First-principles data

Within r2SCAN+rVV10, a neutral Te vacancy in CaTlTeI (space group R3m) (28-atom cell, from the pure elements) is found to have a ΔEf of 3.51 eV.
Within PET-OMAD-S (machine-learned potential), Sc substituting for Hf in HfRu3C (space group Pm-3m) (1 in 8) is found to have an energy of substitution of 0.30 eV.
Within PBEsol, a palladium(II) metaarsenate(11-20) slab (space group P-31m) (9.8 Å film) is found to have an ionisation energy of 6.58 eV.
a Ba2ThS6(100) slab (space group P4_2/nmc) (10.9 Å film) was studied in HSE06, where its surface energy equals 0.45 J/m2.
Within r2SCAN+D3(BJ)-ATM+SOC, a Mg6In2N(111) slab (space group Fm-3m) (20.4 Å film) is found to have a work function φ of 3.95 eV.
Within r²SCAN, the (110) surface of anatase HfO2 (space group I41/amd) (7.0 Å film) is found to have a CBM depth below vacuum of 2.20 eV. Experiment gives HfO2 (phase not stated) an electron affinity of 2.5 eV.
a SrCa2Al(110) slab (space group P4mm) (8.2 Å film) was studied in AM05 (remark: doubtful: it includes the strain energy of another functional's geometry), where its surface energy equals 0.67 J/m2.
A substitutional Cu impurity at the Si site in orthorhombic beryllium silicon nitride (space group Pna2_1) (1 in 8) was studied in PET-OMat-S (machine-learned potential), where its energy of substitution equals 7.63 eV.